Crystal & Space group & Case & Theory & Remark & Result & measured \\
\hline
Ca2 Cd1 O3(0 0 1) & Immm, No. 71 & 15.0 Å thin film & HISS & - & computed minimum direct band gap 3.197 eV & - \\
HfSeTe & F-43m & (001) surface, 10.9 Å film & r²SCAN & - & computed minimum direct band gap 0.253 eV & - \\
Al1 Ga4 N2 P3(112̄0) & R3m, No. 160 & 5.4 Å thin film & GGA-PBEsol & - & computed minimum direct band gap 0.757 eV & - \\
Hf3S4Se2 & P31m & sheet, 4 layers & LDA & - & computed minimum direct band gap 1.368 eV & - \\
ordered Ba₀.₂Sr₀.₈O & C2/m, No. 12 & - & LDA & - & computed minimum direct band gap 2.862 eV & - \\
In1 Sb1 Se1 Te2 & R3̄m, No. 166 & - & GW (G0W0 from r²SCAN) & - & computed minimum direct band gap 0.619 eV & - \\
KSnF₃ (potassium trifluorostannate(II)) & R3̄, No. 148 & - & HSE & - & computed minimum direct band gap 5.195 eV & - \\
Pt1 S6 Sn1 Zr1 & Cm, No. 8 & 2D sheet, 2-layer & HSE & - & computed minimum direct band gap 2.330 eV; hole effective mass mh* harmonically averaged over directions 0.505 m0 & - \\
O1 Te1 Zr1 & P4/nmm, No. 129 & - & HISS+SOC & - & computed minimum direct band gap 1.547 eV; hole effective mass mh* harmonically averaged over directions 0.365 m0 & - \\
ZnO (zinc(II) oxide) & I4/m, No. 87 & (1 1 0) slab, 5.8 Å thin film & WC & - & computed minimum direct band gap 1.647 eV & bulk ZnO (P63mc): band gap = 3.3 eV (298 K) \\
Se6 Sn1 Sr5(0 1 0) & C2/m, No. 12 & 19.6 Å thin film & HSE & - & computed minimum direct band gap 2.585 eV & - \\
alpha-Zr₂N₂S & - & - & HSE03 & - & computed minimum direct band gap 2.387 eV & - \\
ordered In₀.₂₅Ga₀.₇₅Se & Cm, No. 8 & 2D sheet, 1L & rVV10 & - & computed minimum direct band gap 1.563 eV & - \\
As2 Ba1 Li4(101̄1) & R3̄m, No. 166 & 11.4 Å thin film & mBEEF & - & computed minimum direct band gap 1.711 eV & - \\
Sb1 Sc1 Se3 & R3m, No. 160 & 2D sheet, 1L & LDA & - & computed minimum direct band gap 1.396 eV & - \\
In2GaTeSe2 & Cm & - & r²SCAN+D3(BJ) & - & computed minimum direct band gap 0.783 eV & - \\
Ga2 In4 Se3 Te3 & Cm, No. 8 & 2D sheet, 2-layer & r²SCAN+D3(BJ) & - & computed minimum direct band gap 1.218 eV & - \\
Hg1 I2 Pb2 S2 & C2/m, No. 12 & - & r²SCAN+SOC & - & computed minimum direct band gap 2.222 eV & - \\
Al1 In1 Te3(0 1 0) & P2₁/c, No. 14 & 12.2 Å thin film & HSE & - & computed minimum direct band gap 1.601 eV & - \\
Cd1 Sb2 Si1 & - & (110) surface slab, slab thickness of about 9 Å, indexed in the ordered cell, Sb atoms nearest the surface replaced with As & HSE & - & computed minimum direct band gap 0.998 eV & - \\
Hf1 Pt2 S3 Se3 & Cm, No. 8 & 2D sheet, 1L & HSE06+D3 & - & computed minimum direct band gap 1.817 eV & - \\
As1 Ga1 Mg1 & C2, No. 5 & - & HISS+SOC & doubtful & computed minimum direct band gap 0.969 eV & - \\
SnGe4S2Se3 & R3m & (11-20) surface, 3.9 Å film & HSE & - & computed minimum direct band gap 1.642 eV & - \\
Al1 Ga1 P1 Sb1(0 1 0) & Cm, No. 8 & 4.1 Å thin film & HSE & - & computed minimum direct band gap 2.290 eV & - \\
F1 Ge1 Sr1 & - & (112̄0) surface slab, roughly 8 angstroms thick, using the ordered phase's crystallographic axes & BLYP & - & computed minimum direct band gap 0.492 eV & - \\
ordered Mg₀.₇₅Zn₀.₂₅O(1 0 0) & Imm2, No. 44 & 7.0 Å thin film & HISS & - & computed minimum direct band gap 4.628 eV & - \\
ScBN2 & P3m1 & (11-20) surface, 9.1 Å film & HSE & - & computed minimum direct band gap 1.766 eV & - \\
F1 K1 Se2 Zr1 & P2₁/m, No. 11 & - & r²SCAN & - & computed minimum direct band gap 1.532 eV & - \\
C1 Ge1 Si1(0 1 0) & Cm, No. 8 & 9.9 Å thin film & HSE & doubtful & computed minimum direct band gap 0.546 eV & - \\
Rb2K2BeAs2 & R-3m & (11-20) surface, 11.4 Å film & r²SCAN & - & computed minimum direct band gap 0.829 eV & - \\
Cl1 Cs1 H1 O1 Rb1 & Cm, No. 8 & - & HSEsol & - & computed minimum direct band gap 4.691 eV & - \\
As1 Cd1 Na1(0 0 1) & Pnma, No. 62 & 4.0 Å thin film & r²SCAN & - & computed minimum direct band gap 0.961 eV & - \\